Relaxed structures from a DFT study of the reaction O-H* + (O)2InMe* → (O)3In* + CH4 (later ligand exchange; following O-H* + InMe3 → O-InMe2* + CH4 and then O-H* + O-InMe2* → (O)2InMe* + CH4; the grafted In is bonded to two O and one OH of the surface) on hydroxylated α-Al2O3(0001), with 15.3 bridging OH per nm²

They can include metastable forms, forms that only their symmetry keeps from distorting, and reference structures, such as a clean host or a free molecule. Many lattices were held, and may come from another functional. Learned potentials proposed many of the starting structures, and made any amorphous part.

A slab (49 Al, 18 H, 1 In and 84 O atoms), relaxed in r2SCAN+rVV10 with the first 35 atoms held:
152
Lattice="12.5758 0 0 -6.2879 10.891 0 0 0 22.5" pbc="T T F"
Al 0.001 0 6
Al 8.085 1.556 6
Al 3.594 3.112 6
Al -0.897 4.668 6
Al 7.187 6.224 6
Al 2.696 7.78 6
Al -1.796 9.335 6
O 11.002 0.59 6.137
O 1.299 1.069 6.137
O 3.871 1.453 6.137
O 6.511 2.146 6.137
O 9.383 2.625 6.137
O -0.621 3.009 6.137
O 2.019 3.702 6.137
O 4.892 4.181 6.137
O 7.464 4.565 6.137
O -2.472 5.258 6.137
O 0.401 5.737 6.137
O 2.972 6.121 6.137
O 5.612 6.814 6.137
O -4.091 7.293 6.137
O -1.519 7.677 6.137
O 1.121 8.369 6.137
O 3.994 8.848 6.137
O 6.565 9.233 6.137
O -3.37 9.925 6.137
O -0.498 10.404 6.137
O 2.074 10.788 6.137
Al 5.39 1.038 7.002
Al 0.899 2.594 7.002
Al 8.984 4.149 7.002
Al 4.492 5.705 7.002
Al 0.001 7.261 7.002
Al -4.49 8.817 7.002
Al 3.594 10.373 7.002
Al 2.696 0.52 7.282
Al 10.779 2.074 7.281
Al 6.289 3.63 7.276
Al 1.797 5.187 7.283
Al -2.693 6.743 7.277
Al 5.389 8.298 7.278
Al 0.899 9.854 7.276
O 4.274 0.068 8.272
O 6.789 0.559 8.268
O 9.601 0.93 8.273
O -0.212 1.622 8.294
O 2.291 2.115 8.29
O 5.108 2.488 8.27
O 7.876 3.178 8.274
O 10.391 3.669 8.285
O 0.612 4.04 8.289
O 3.372 4.726 8.286
O 5.89 5.226 8.27
O 8.703 5.601 8.272
O -1.116 6.292 8.276
O 1.396 6.78 8.272
O 4.207 7.151 8.275
O 6.97 7.852 8.276
O -3.097 8.346 8.275
O -0.285 8.71 8.272
O 2.481 9.398 8.275
O 4.992 9.891 8.275
O -4.779 10.28 8.293
Al 8.09 1.551 9.145
Al 7.188 6.225 9.136
Al -1.797 9.343 9.14
Al 3.6 3.101 9.162
Al -0.894 4.676 9.165
Al 2.692 7.772 9.151
Al 6.276 10.889 9.165
Al 5.395 1.037 9.602
Al 0.897 2.597 9.606
Al 8.99 4.142 9.601
Al 4.479 5.703 9.605
Al -0.003 7.267 9.603
Al -4.489 8.835 9.607
Al 3.584 10.362 9.603
O 8.353 0.115 10.446
O 3.889 1.681 10.447
O 6.707 2.035 10.443
O 4.721 4.076 10.45
O 7.472 4.791 10.445
O -1.534 7.905 10.449
O 1.31 8.261 10.449
O -0.675 10.29 10.439
O 11.183 0.458 10.459
O 9.197 2.509 10.457
O -0.611 3.214 10.521
O 2.181 3.589 10.519
O -2.289 5.148 10.457
O 0.197 5.642 10.456
O 2.965 6.347 10.456
O 5.799 6.691 10.452
O 8.289 7.193 10.451
O 3.812 8.735 10.458
O 6.564 9.45 10.467
O -3.188 9.826 10.473
O 1.106 1.002 10.555
Al 10.745 2.037 11.405
Al 6.323 3.635 11.371
Al 1.78 5.225 11.43
Al -2.715 6.752 11.356
Al 5.392 8.266 11.376
Al 0.901 9.842 11.372
Al 2.758 0.543 11.462
Al 8.029 1.567 11.711
Al 3.666 3.149 11.733
Al -0.935 4.74 11.747
Al 7.158 6.218 11.702
Al 2.689 7.809 11.721
Al -1.798 9.342 11.69
Al 6.238 10.851 11.744
O 9.538 1.066 12.549
O 5.216 2.658 12.518
O 8.705 5.777 12.544
O 4.227 7.287 12.549
O -0.273 8.852 12.546
O 6.917 0.425 12.597
O 7.695 3.109 12.605
O 10.509 3.563 12.583
H 8.474 3.692 12.597
O 3.182 4.663 12.612
O 6.048 5.104 12.594
O -1.385 6.275 12.608
O 1.542 6.727 12.575
H -0.611 6.867 12.646
O 6.776 7.736 12.619
H 7.598 8.248 12.587
O -3.005 8.271 12.598
O 2.278 9.332 12.611
O 5.131 9.699 12.606
H 3.015 9.968 12.618
O -4.779 10.6 12.642
O -2.175 10.809 12.623
H 4.828 0.567 12.714
O -0.618 1.388 12.71
O 2.745 1.973 12.693
O 0.562 4.473 12.695
H 3.901 5.317 12.671
In 0.925 2.567 12.947
H -4.356 9.918 13.167
H 7.341 0.138 13.411
H 6.438 4.797 13.416
H 1.725 6.378 13.449
H -2.598 7.955 13.411
H -0.13 9.146 13.447
H 5.512 9.44 13.448
H 9.799 1.23 13.455
H 5.342 2.802 13.455
H -1.908 3.394 13.513
H 8.873 6.024 13.453
H 4.385 7.535 13.461

A slab (49 Al, 18 H, 1 In and 84 O atoms), relaxed in r2SCAN+rVV10 with the first 35 atoms held:
152
Lattice="12.5758 0 0 -6.2879 10.891 0 0 0 22.5" pbc="T T F"
Al 0.001 0 6
Al 8.085 1.556 6
Al 3.594 3.112 6
Al -0.897 4.668 6
Al 7.187 6.224 6
Al 2.696 7.78 6
Al -1.796 9.335 6
O 11.002 0.59 6.137
O 1.299 1.069 6.137
O 3.871 1.453 6.137
O 6.511 2.146 6.137
O 9.383 2.625 6.137
O -0.621 3.009 6.137
O 2.019 3.702 6.137
O 4.892 4.181 6.137
O 7.464 4.565 6.137
O -2.472 5.258 6.137
O 0.401 5.737 6.137
O 2.972 6.121 6.137
O 5.612 6.814 6.137
O -4.091 7.293 6.137
O -1.519 7.677 6.137
O 1.121 8.369 6.137
O 3.994 8.848 6.137
O 6.565 9.233 6.137
O -3.37 9.925 6.137
O -0.498 10.404 6.137
O 2.074 10.788 6.137
Al 5.39 1.038 7.002
Al 0.899 2.594 7.002
Al 8.984 4.149 7.002
Al 4.492 5.705 7.002
Al 0.001 7.261 7.002
Al -4.49 8.817 7.002
Al 3.594 10.373 7.002
Al 2.694 0.52 7.282
Al 10.78 2.074 7.282
Al 6.288 3.629 7.276
Al 1.797 5.187 7.282
Al -2.692 6.743 7.277
Al 5.39 8.3 7.278
Al 0.899 9.854 7.276
O 4.273 0.067 8.273
O 6.788 0.558 8.269
O 9.6 0.933 8.276
O -0.214 1.624 8.291
O 2.29 2.114 8.285
O 5.106 2.487 8.271
O 7.875 3.178 8.277
O 10.39 3.669 8.288
O 0.612 4.041 8.286
O 3.374 4.73 8.28
O 5.891 5.224 8.271
O 8.703 5.599 8.276
O -1.116 6.292 8.276
O 1.398 6.784 8.272
O 4.21 7.153 8.274
O 6.973 7.847 8.278
O -3.097 8.341 8.278
O -0.285 8.711 8.272
O 2.482 9.402 8.276
O 4.994 9.894 8.275
O -4.778 10.274 8.289
Al 8.087 1.55 9.146
Al 7.186 6.221 9.134
Al -1.797 9.342 9.141
Al 12.568 0.002 9.165
Al 3.592 3.103 9.158
Al -0.89 4.674 9.165
Al 2.696 7.777 9.151
Al 5.385 1.036 9.603
Al 0.898 2.593 9.613
Al 8.993 4.14 9.6
Al 4.479 5.704 9.599
Al 0.005 7.272 9.601
Al -4.489 8.829 9.608
Al 3.589 10.369 9.606
O 3.877 1.678 10.449
O 6.701 2.033 10.442
O 4.71 4.073 10.442
O 0.207 5.646 10.449
O 5.804 6.687 10.448
O -1.527 7.908 10.449
O 1.312 8.27 10.449
O -0.678 10.294 10.442
O 8.359 0.125 10.455
O 11.18 0.462 10.463
O 1.104 0.981 10.528
O 9.194 2.523 10.473
O -0.604 3.216 10.524
O 2.19 3.597 10.495
O 7.471 4.779 10.457
O -2.288 5.146 10.464
O 2.972 6.354 10.451
O 8.297 7.181 10.465
O 3.815 8.738 10.457
O 6.564 9.438 10.466
O -3.19 9.819 10.476
Al -2.693 6.747 11.344
Al 10.75 2.049 11.429
Al 6.279 3.619 11.359
Al 1.802 5.232 11.42
Al 5.395 8.261 11.378
Al 0.902 9.852 11.376
Al 2.734 0.547 11.464
Al 8.036 1.579 11.712
Al 3.625 3.144 11.729
Al -0.886 4.734 11.743
Al 7.161 6.203 11.693
Al 2.693 7.823 11.721
Al -1.803 9.35 11.691
Al 6.245 10.845 11.735
O 5.171 2.647 12.513
O 4.228 7.291 12.548
O 6.919 0.439 12.597
O 9.534 1.114 12.589
O 7.633 3.105 12.619
H 8.261 3.837 12.588
O 3.197 4.674 12.604
O 6.027 5.102 12.574
H 3.932 5.311 12.646
O 8.712 5.716 12.583
O -1.374 6.267 12.597
O 1.546 6.74 12.568
H -0.604 6.864 12.647
O 6.787 7.709 12.627
O -2.999 8.248 12.603
H 7.599 8.236 12.591
O -0.278 8.863 12.55
O 2.28 9.345 12.612
O 5.138 9.692 12.597
H 3.015 9.983 12.639
O -4.779 10.578 12.641
O -2.191 10.817 12.623
H 4.81 0.578 12.711
O -0.598 1.37 12.689
O 2.677 1.985 12.679
O -1.921 3.549 12.666
O 0.618 4.483 12.674
H 9.873 4.027 12.953
In 0.871 2.589 13.077
H -4.344 9.873 13.123
H 7.349 0.157 13.41
H 5.312 2.783 13.449
H 6.339 4.818 13.436
H 1.733 6.38 13.437
H -2.568 7.95 13.411
H 9.778 1.429 13.462
H 8.817 6.103 13.456
H 4.383 7.547 13.458
H -0.131 9.158 13.45
H 5.502 9.465 13.457
